First-principles data

| Compound | Symmetry | System | Method | Result |
|---|---|---|---|---|
| YCu₃O₄ | Pm3̄n, no. 223 | neutral Y vacancy, 32-atom simulation cell | DFT-LDA | density of states within about 0.4 eV of the Fermi level 0.443 states/eV per atom |
| Sr₂Pt₃Al₄Ge | P4̄m2, no. 115 | Sn on the Ge site, 1 of 4 replaced | DFT (r2SCAN) | density of states within about 0.4 eV of the Fermi level 0.456 states/eV per atom |
| Y₃Zn₁₁ | C2/m, no. 12 | neutral interstitial Y, 28-atom simulation cell | DFT (PBEsol) | density of states within about 0.4 eV of the Fermi level 0.409 states/eV per atom |
| PtAu2Cu4 | I4/mmm | neutral Cu-on-Au antisite, 28-atom cell | hybrid DFT (HSE06) | density of states within about 0.4 eV of the Fermi level 0.238 states/eV per atom |
| LaCuCoP₂ | I4̄m2, no. 119 | - | optB88-vdW | density of states within about 0.4 eV of the Fermi level 0.625 states/eV per atom |
| MnReIr₈ | P4/m, no. 83 | - | LAK | density of states within about 0.4 eV of the Fermi level 0.750 states/eV per atom; spin polarisation near the Fermi level 1.32 %; largest spin moment on one atom 3.740 μB |
| Y2Cu4GaAl3 | C222 | Si substituting for Al (4-fold site), 1 in 9 | hybrid DFT (HSE06) | density of states within about 0.4 eV of the Fermi level 0.387 states/eV per atom |
| TaNbSi₂P₂ | P4mm, no. 99 | - | DFT (r2SCAN) | density of states within about 0.4 eV of the Fermi level 0.220 states/eV per atom |